HSE06 + spin-orbit coupling gives conduction electrons in NiHf2S4 (Cm, no. 8) a Seebeck coefficient (1e+18 cm⁻³ doping, 300 K) of -591 μV/K, a Seebeck coefficient (1e+19 cm⁻³ doping, 300 K) of -394 μV/K, a Seebeck coefficient (1e+20 cm⁻³ doping, 300 K) of -204 μV/K and a Seebeck coefficient (1e+21 cm⁻³ doping, 300 K) of -54 μV/K. r²SCAN+U + spin-orbit coupling predicts that p-type carriers in TiNb3O6 (R-3, no. 148) (remark: The undoped crystal's own electrons and holes change the coefficient by 10 μV/K or more up to 10¹⁸ per cm³ at 600 K and up to 10²⁰ at 900 K, and the second set's often at heavier doping and lower temperature too. Those values hang on the gap, and on giving electrons and holes the same relaxation time. HSE06 gives these bands a gap of 1.36 eV) has a Seebeck coefficient (1e+18 cm⁻³ doping, 300 K) of 669 μV/K, a Seebeck coefficient (1e+19 cm⁻³ doping, 300 K) of 471 μV/K, a Seebeck coefficient (1e+20 cm⁻³ doping, 300 K) of 274 μV/K and a Seebeck coefficient (1e+21 cm⁻³ doping, 300 K) of 98 μV/K. r²SCAN + spin-orbit coupling gives electrons in CuAuIn2Se4 (I-42m) (remark: The undoped crystal's own electrons and holes change the coefficient by 10 μV/K or more up to 10¹⁸ per cm³ at 300 K, up to 10¹⁹ at 600 K and up to 10¹⁹ at 900 K, and the second set's often at heavier doping and lower temperature too. Those values hang on the gap, and on giving electrons and holes the same relaxation time. r2SCAN usually makes a gap too narrow. HSE06 gives these bands a gap of 0.22 eV) a Seebeck coefficient (1e+18 cm⁻³ doping, 300 K) of -54 μV/K, a Seebeck coefficient (1e+19 cm⁻³ doping, 300 K) of -70 μV/K and a Seebeck coefficient (1e+20 cm⁻³ doping, 300 K) of -27 μV/K. HSE06 + spin-orbit coupling gives p-type carriers in rhombohedral perovskite LaGaO3 a Seebeck coefficient (1e+18 cm⁻³ doping, 300 K) of 748 μV/K, a Seebeck coefficient (1e+19 cm⁻³ doping, 300 K) of 550 μV/K, a Seebeck coefficient (1e+20 cm⁻³ doping, 300 K) of 352 μV/K and a Seebeck coefficient (1e+21 cm⁻³ doping, 300 K) of 165 μV/K. HSE06 + spin-orbit coupling gives holes in In2TeS5 (P1) a Seebeck coefficient (1e+18 cm⁻³ doping, 300 K) of 650 μV/K, a Seebeck coefficient (1e+19 cm⁻³ doping, 300 K) of 453 μV/K, a Seebeck coefficient (1e+20 cm⁻³ doping, 300 K) of 268 μV/K and a Seebeck coefficient (1e+21 cm⁻³ doping, 300 K) of 114 μV/K. r²SCAN + spin-orbit coupling predicts that electrons in SrAl2S4 (Cccm) has a Seebeck coefficient (1e+18 cm⁻³ doping, 300 K) of -486 μV/K, a Seebeck coefficient (1e+19 cm⁻³ doping, 300 K) of -290 μV/K, a Seebeck coefficient (1e+20 cm⁻³ doping, 300 K) of -123 μV/K and a Seebeck coefficient (1e+21 cm⁻³ doping, 300 K) of -36 μV/K. r²SCAN + spin-orbit coupling gives p-type carriers in cubic perovskite RbHgF3 (remark: The undoped crystal's own electrons and holes change the coefficient by 10 μV/K or more up to 10¹⁸ per cm³ at 900 K, and the second set's often at heavier doping and lower temperature too. Those values hang on the gap, and on giving electrons and holes the same relaxation time. r2SCAN usually makes a gap too narrow. HSE06 gives these bands a gap of 2.21 eV) a Seebeck coefficient (1e+18 cm⁻³ doping, 300 K) of 681 μV/K, a Seebeck coefficient (1e+19 cm⁻³ doping, 300 K) of 483 μV/K, a Seebeck coefficient (1e+20 cm⁻³ doping, 300 K) of 284 μV/K and a Seebeck coefficient (1e+21 cm⁻³ doping, 300 K) of 92 μV/K. r²SCAN + spin-orbit coupling predicts that p-type carriers in MgPtAu2O4 (P2/m, no. 10) (remark: The undoped crystal's own electrons and holes change the coefficient by 10 μV/K or more up to 10¹⁹ per cm³ at 300 K, up to 10¹⁹ at 600 K and up to 10²⁰ at 900 K, and the second set's often at heavier doping and lower temperature too. Those values hang on the gap, and on giving electrons and holes the same relaxation time. r2SCAN usually makes a gap too narrow. HSE06 gives these bands a gap of 0.75 eV) has a Seebeck coefficient (1e+18 cm⁻³ doping, 300 K) of 118 μV/K, a Seebeck coefficient (1e+19 cm⁻³ doping, 300 K) of 202 μV/K, a Seebeck coefficient (1e+20 cm⁻³ doping, 300 K) of 77 μV/K and a Seebeck coefficient (1e+21 cm⁻³ doping, 300 K) of 24 μV/K. HSE06 + spin-orbit coupling gives conduction electrons in Ba4PdO6 (R-3c, no. 167) a Seebeck coefficient (1e+18 cm⁻³ doping, 300 K) of -765 μV/K, a Seebeck coefficient (1e+19 cm⁻³ doping, 300 K) of -567 μV/K, a Seebeck coefficient (1e+20 cm⁻³ doping, 300 K) of -368 μV/K and a Seebeck coefficient (1e+21 cm⁻³ doping, 300 K) of -165 μV/K. HSE06 + spin-orbit coupling predicts that conduction electrons in AgAs2 (P21/c, no. 14) has a Seebeck coefficient (1e+18 cm⁻³ doping, 300 K) of -451 μV/K, a Seebeck coefficient (1e+19 cm⁻³ doping, 300 K) of -262 μV/K, a Seebeck coefficient (1e+20 cm⁻³ doping, 300 K) of -131 μV/K and a Seebeck coefficient (1e+21 cm⁻³ doping, 300 K) of -44 μV/K. HSE06 + spin-orbit coupling gives conduction electrons in ordered AgAlTe0.5S1.5 (C2, no. 5) a Seebeck coefficient (1e+18 cm⁻³ doping, 300 K) of -304 μV/K, a Seebeck coefficient (1e+19 cm⁻³ doping, 300 K) of -129 μV/K and a Seebeck coefficient (1e+20 cm⁻³ doping, 300 K) of -35 μV/K. r²SCAN + spin-orbit coupling predicts that conduction electrons in YCuSeS (P3m1, no. 156) has a Seebeck coefficient (1e+18 cm⁻³ doping, 300 K) of -668 μV/K, a Seebeck coefficient (1e+19 cm⁻³ doping, 300 K) of -471 μV/K, a Seebeck coefficient (1e+20 cm⁻³ doping, 300 K) of -278 μV/K and a Seebeck coefficient (1e+21 cm⁻³ doping, 300 K) of -108 μV/K. r²SCAN + spin-orbit coupling gives conduction electrons in Zn3Al2S6 (R3, no. 146) a Seebeck coefficient (1e+18 cm⁻³ doping, 300 K) of -314 μV/K, a Seebeck coefficient (1e+19 cm⁻³ doping, 300 K) of -137 μV/K and a Seebeck coefficient (1e+20 cm⁻³ doping, 300 K) of -40 μV/K. r²SCAN + spin-orbit coupling predicts that conduction electrons in Sr2Ca2Bi2O (I4/mmm, no. 139) (remark: The undoped crystal's own electrons and holes change the coefficient by 10 μV/K or more up to 10¹⁸ per cm³ at 900 K, and the second set's often at heavier doping and lower temperature too. Those values hang on the gap, and on giving electrons and holes the same relaxation time. r2SCAN usually makes a gap too narrow. HSE06 gives these bands a gap of 0.76 eV) has a Seebeck coefficient (1e+18 cm⁻³ doping, 300 K) of -321 μV/K, a Seebeck coefficient (1e+19 cm⁻³ doping, 300 K) of -143 μV/K and a Seebeck coefficient (1e+20 cm⁻³ doping, 300 K) of -43 μV/K. r²SCAN + spin-orbit coupling predicts that p-type carriers in SbSiSe3 (R-3, no. 148) (remark: The undoped crystal's own electrons and holes change the coefficient by 10 μV/K or more up to 10¹⁹ per cm³ at 900 K, and the second set's often at heavier doping and lower temperature too. Those values hang on the gap, and on giving electrons and holes the same relaxation time. r2SCAN usually makes a gap too narrow. HSE06 gives these bands a gap of 0.89 eV) has a Seebeck coefficient (1e+18 cm⁻³ doping, 300 K) of 469 μV/K, a Seebeck coefficient (1e+19 cm⁻³ doping, 300 K) of 274 μV/K, a Seebeck coefficient (1e+20 cm⁻³ doping, 300 K) of 108 μV/K and a Seebeck coefficient (1e+21 cm⁻³ doping, 300 K) of 33 μV/K. r²SCAN + spin-orbit coupling predicts that conduction electrons in Cd2OS (I-42d, no. 122) (remark: The undoped crystal's own electrons and holes change the coefficient by 10 μV/K or more up to 10¹⁸ per cm³ at 900 K, and the second set's often at heavier doping and lower temperature too. Those values hang on the gap, and on giving electrons and holes the same relaxation time. r2SCAN usually makes a gap too narrow. HSE06 gives these bands a gap of 1.33 eV) has a Seebeck coefficient (1e+18 cm⁻³ doping, 300 K) of -220 μV/K, a Seebeck coefficient (1e+19 cm⁻³ doping, 300 K) of -77 μV/K and a Seebeck coefficient (1e+20 cm⁻³ doping, 300 K) of -24 μV/K.